amorphous indium gallium oxide with an atomic In:Ga ratio of 3:1, In atom (bonded to 5 O; 3.56 Å from the defect) at interstitial H (charge +1; as a hydroxyl; nearest metals Ga at 2.5 Å, In at 2.5 Å, Ga at 2.7 Å, In at 2.7 Å and Ga at 3.0 Å) / LAK on r²SCAN geometries (remark: such values missed their lab check, which had only other elements; a learned potential made the glass; includes a lasting rearrangement of the glass; the sign means little, as η is near 1) / ¹¹⁵In NQCC (C_Q): -191 MHz
a-In–Ga–Zn–O with cation ratio In:Ga:Zn = 3:2:1, In atom (bonded to 6 O at 2.04 to 2.35 Å) (the lower in coupling of 2 such), quenched sample no. 5, free of defects / LAK on r²SCAN geometries (remark: such values missed their lab check, which had only other elements; a learned potential made the glass; the sign means little, as η is near 1) / ¹¹⁵In NQCC (C_Q): -207 MHz
amorphous indium zinc oxide with an atomic In:Zn ratio of 2:1, In atom (bonded to 6 O at 2.09 to 2.26 Å), quenched sample no. 6, free of defects / r²SCAN with semicore states (remark: such values missed their lab check, which had only other elements; a learned potential made the glass) / ¹¹⁵In NQCC (C_Q): 210 MHz
In2O3 in the amorphous phase, In atom (bonded to 5 O; to 6 O without the defect; 2.42 Å from the defect) at an O vacancy (charge +2; the missing O was bonded to 3 In; nearest metals In at 2.2 Å, In at 2.4 Å, In at 2.6 Å, In at 3.0 Å and In at 3.4 Å) / HSE06 on r²SCAN geometries (remark: such values missed their lab check, which had only other elements; a learned potential made the glass) / ¹¹⁵In NQCC (C_Q): 241 MHz
amorphous In-Zn oxide (In:Zn = 5:1), In atom (neighbours O at 2.06, 2.06, 2.17 and 2.17 Å; H at 1.87 Å; nearest metal Zn at 3.07 Å; 1.87 Å from the defect) at interstitial H (charge -1; as H on metal; nearest metals In at 1.9 Å, In at 2.0 Å, In at 2.8 Å, Zn at 3.0 Å and In at 3.2 Å) / r2SCAN meta-GGA (remark: such values missed their lab check, which had only other elements; a learned potential made the glass; usually not the lowest form at this charge; includes a lasting rearrangement of the glass) / ¹¹⁵In NQCC (C_Q): 341 MHz / η (EFG): 0.48
amorphous In-Zn oxide (In:Zn = 1:1), In atom (bonded to 6 O; 2.86 Å from the defect) at an O vacancy with one H 2.0 Å away (charge -1; as H on metal; the missing O was bonded to 3 In and 1 Zn; the metals nearest to the vacant site are Zn at 1.5 Å, In at 2.0 Å, In at 2.3 Å, In at 2.8 Å and In at 3.0 Å) / LAK on r²SCAN geometries (remark: such values missed their lab check, which had only other elements; a learned potential made the glass; it may ionize in a larger cell; metals trap two of the electrons, and in HSE06 such forms are almost never as stable as charge +1) / ¹¹⁵In NQCC (C_Q): -165 MHz
amorphous indium gallium oxide with an atomic In:Ga ratio of 1:1, In atom (bonded to 5 O at 2.05 to 2.37 Å) (the higher in coupling of 2 such), quenched sample no. 8, free of defects / LAK on r²SCAN geometries (remark: such values missed their lab check, which had only other elements; a learned potential made the glass) / ¹¹⁵In NQCC (C_Q): 334 MHz
a-In–Ga–Zn–O with cation ratio In:Ga:Zn = 2:3:1, In atom (bonded to 6 O; to 5 O without the defect; 3.79 Å from the defect) at interstitial H (charge -1; as H on metal; nearest metals In at 1.7 Å, In at 3.0 Å, Ga at 3.1 Å, Ga at 3.3 Å and Ga at 3.6 Å) / HSE06 on r²SCAN geometries (remark: such values missed their lab check, which had only other elements; a learned potential made the glass; usually not the lowest form at this charge) / ¹¹⁵In NQCC (C_Q): -332 MHz
amorphous In-Ga-Zn oxide (In:Ga:Zn = 2:1:3), In atom (bonded to 5 O; to 6 O without the defect; 2.33 Å from the defect) at an O vacancy holding one H (charge -1; as H on metal; the missing O was bonded to 1 In, 1 Ga and 1 Zn; nearest metals Zn at 1.7 Å, Ga at 1.7 Å, In at 2.3 Å, In at 2.8 Å and Zn at 3.2 Å) / r2SCAN meta-GGA (remark: such values missed their lab check, which had only other elements; a learned potential made the glass; it may ionize in a larger cell; metals trap two of the electrons, and in HSE06 such forms are almost never as stable as charge +1) / ¹¹⁵In NQCC (C_Q): 204 MHz / η (EFG): 0.75
amorphous indium gallium oxide with an atomic In:Ga ratio of 2:1, In atom (bonded to 6 O; 3.25 Å from the defect) at an O vacancy holding one H (charge -1; as H on metal; the missing O was bonded to 2 In and 1 Ga; nearest metals Ga at 1.8 Å, In at 2.0 Å, In at 2.4 Å, In at 3.4 Å and In at 3.5 Å) / r2SCAN meta-GGA (remark: such values missed their lab check, which had only other elements; a learned potential made the glass; it may ionize in a larger cell; metals trap two of the electrons, and in HSE06 such forms are almost never as stable as charge +1; includes a lasting rearrangement of the glass) / ¹¹⁵In NQCC (C_Q): 52 MHz / η (EFG): 0.69
amorphous indium gallium oxide with an atomic In:Ga ratio of 1:2, In atom (bonded to 5 O; 3.53 Å from the defect) at interstitial H (charge -1; as H on metal; nearest metals Ga at 1.5 Å, Ga at 2.8 Å, Ga at 3.0 Å, Ga at 3.3 Å and In at 3.4 Å) / LAK on r²SCAN geometries (remark: such values missed their lab check, which had only other elements; a learned potential made the glass; usually not the lowest form at this charge) / ¹¹⁵In NQCC (C_Q): -218 MHz
amorphous In-Ga-Zn oxide (In:Ga:Zn = 2:1:2), In atom (bonded to 6 O; 3.85 Å from the defect) at an O vacancy holding one H (charge +1; as H on metal; the missing O was bonded to 1 In, 1 Ga and 1 Zn; nearest metals Ga at 1.9 Å, Zn at 2.2 Å, Zn at 2.7 Å, In at 3.0 Å and Ga at 3.7 Å) / HSE06 on r²SCAN geometries (remark: such values missed their lab check, which had only other elements; a learned potential made the glass; the sign means little, as η is near 1) / ¹¹⁵In NQCC (C_Q): -164 MHz
a-In–Ga–Zn–O with cation ratio In:Ga:Zn = 4:1:1, In atom (with a share of the trapped electrons; neighbours O at 2.14, 2.18, 2.19, 2.19 and 2.38 Å; nearest metal In at 2.79 Å; 2.05 Å from the defect) at an O vacancy (charge 0; the missing O was bonded to 4 In; nearest metals In at 2.0 Å, In at 2.1 Å, In at 2.5 Å, In at 2.7 Å and Ga at 3.4 Å) / r2SCAN meta-GGA (remark: such values missed their lab check, which had only other elements; a learned potential made the glass) / ¹¹⁵In NQCC (C_Q): -82 MHz / η (EFG): 0.74